Simulation summary

Y3Pd2Ga (space group P4/mmm) by HSE06 -> energy of formation -0.92 eV/atom
monoclinic PtTeO₃ (space group P2₁/m, monoclinic) by rVV10 -> energy of formation -0.79 eV/atom
tetragonal Sc₃RhGa₂ (space group P4/mmm, tetragonal) by PBEsol -> lowest optical phonon at the zone centre (negative if imaginary) 100.4 cm⁻¹, electron-phonon coupling constant λ 0.348, electrons' mean free path at 300 K 5.942 nm
tetragonal HfVGa (space group P4/nmm, tetragonal) by HISS -> theoretical band gap 0.00 eV
AgInTe2 (space group I-42d) by PET-MAD-S 1.6 (machine-learned potential) -> mean lattice thermal conductivity at 300 K 1.675 W/(m K), lattice thermal conductivity across the c axis at 300 K 1.663 W/(m K), lattice thermal conductivity along the c axis at 300 K 1.700 W/(m K), mean lattice thermal conductivity at 300 K with a single isotope of each element 1.679 W/(m K); vs experiment: thermal conductivity = 0.8 W/(m K) (chalcopyrite, polycrystal, total thermal conductivity), thermal conductivity = 1.55 W/(m K) (chalcopyrite), thermal conductivity = 0.015 W/(cm K) (chalcopyrite)
Hg4STe3 (space group Cm) by HSE06 -> energy of formation -0.25 eV/atom
Sr2PtCu (space group R3m) by PBEsol (remark: without LO-TO splitting) -> top optical phonon 198 cm-1
triclinic C₂INO (space group P1̄, triclinic), at 2 gigapascals by r2SCAN+D3(BJ) -> lowest optical phonon at the zone centre (negative if imaginary) 43.84 cm⁻¹